Simulation summary

compound & space group & system & experimental value & functional & result \\
\hline
ilmenite-type MgSnO$_{3}$ & - & +1.5% uniaxial strain parallel to [0001] & unstrained MgSnO3 (rhombohedral, R-3): a = 5.234 Å & PBEsol & a 5.263 Å; unit cell dimension c 14.31 Å; density 5.543 g/cm^3; average nearest-neighbor distance ⟨d$_{NN}$⟩ 2.048 Å; shortest bond length from Sn to its first coordination sphere 2.043 Å; d$_{max}$ from Sn to its first coordination shell 2.141 Å \\
ZrNiSi$_{2}$ & Pmc2$_{1}$, #26 & biaxially strained by +0.5% in the (100) plane & - & PBEsol & calculated band gap E$_{g}$ 0.00 eV \\